{"formula": "bare W(110) surface", "case": "reaction ZrCp(NMe2)3 → C11H22N3Zr* + H* (by C-H scission; ZrCp(NMe2)3 = (cyclopentadienyl)tris(dimethylamido)zirconium), cell footprint 1.13 nm², gas pressure set to 10 Pa", "xc": "transition-state theory on r2SCAN+rVV10", "remark": "this method missed its lab check on sticking probabilities; crowded by its periodic images", "decadic logarithm of the reverse reaction rate constant, k in s⁻¹, at 250 °C": 2.0, "log10 of the probability of reaction per gas-surface collision at 250 °C": 0.0}